Calculations on non-crystalline Nb–W–La–Ti–O (13.2 at.% Nb, 8.2 at.% W, 5 at.% La, 2.9 at.% Ti and 70.8 at.% O) with r2SCAN with HSE06's shift (remark: a learned potential made the glass) yield a calculated Tauc-plot optical bandgap of 4.271 eV.
Calculations on non-crystalline Sn27.6In6.9O65.5 with r2SCAN+rVV10 (remark: a learned potential made the glass) yield an isochoric specific heat capacity from harmonic phonons at 500 K of 0.436 J g⁻¹ K⁻¹ and an isochoric specific heat capacity from harmonic phonons at 600 K of 0.450 J g⁻¹ K⁻¹.
Calculations on non-crystalline GeAsS (atomic ratio Ge:As:S = 6:15:79) with r2SCAN+rVV10 (remark: a learned potential made the glass; this method failed its lab check; its conductivities tend to be low) yield an Allen–Feldman κ at 100 K of 0.143 W/m·K, an Allen–Feldman κ at 150 K of 0.155 W/m·K, an Allen–Feldman κ at 200 K of 0.161 W/m·K, an Allen–Feldman κ at 250 K of 0.164 W/m·K, an Allen–Feldman κ at 400 K of 0.168 W/m·K and an Allen–Feldman κ at 500 K of 0.169 W/m·K.
With r²SCAN, we obtain for non-crystalline Ga–Sn–Mg–O (17.6 at.% Ga, 14.9 at.% Sn, 5.7 at.% Mg and 61.8 at.% O) (remark: a learned potential made the glass) a zero-frequency dielectric constant of 12.086.
Calculations on amorphous Ta64Zr20Ti16 oxide with r2SCAN+rVV10 (remark: a learned potential made the glass; this method failed its lab check; its conductivities tend to be low) yield an Allen–Feldman κ at 100 K of 0.377 W/m·K, an Allen–Feldman κ at 150 K of 0.522 W/m·K, an Allen–Feldman κ at 200 K of 0.630 W/m·K, an Allen–Feldman κ at 250 K of 0.709 W/m·K, an Allen–Feldman κ at 400 K of 0.844 W/m·K and an Allen–Feldman κ at 500 K of 0.888 W/m·K.
Calculations on non-crystalline Ta–Hf–Zr–Nb–O (16.6 at.% Ta, 8.1 at.% Hf, 3 at.% Zr, 2.4 at.% Nb and 69.8 at.% O) with r2SCAN+rVV10 (remark: a learned potential made the glass) yield an amorphous limit of thermal conductivity (Cahill–Pohl) at 300 K of 0.79 W/m·K, a high-temperature amorphous limit of thermal conductivity (Cahill–Pohl) of 0.86 W/m·K, a longitudinal acoustic velocity of 4.18 km s⁻¹ and a transverse speed of sound of 2.29 km s⁻¹.
With r2SCAN+rVV10, we obtain for non-crystalline Si–B–Al–O–N (16.1 at.% Si, 14.4 at.% B, 10.7 at.% Al, 36.4 at.% O and 22.3 at.% N) (remark: a learned potential made the glass) a volumetric mass density of 2.581 g/cc, an elastic modulus of 119.439 GPa, a mean number of nearest neighbours around a cation of 3.704, an average bond length of 1.646 Å and a formation energy per atom of -2.113 eV per atom.
With r2SCAN+rVV10, we obtain for non-crystalline AsS (atomic ratio As:S = 38:62) (remark: a learned potential made the glass) a volumetric mass density of 3.038 g/cc, an elastic modulus of 14.046 GPa, a ⟨CN⟩ of 2.383, an average bond length of 2.274 Å and a formation energy per atom of -0.063 eV per atom.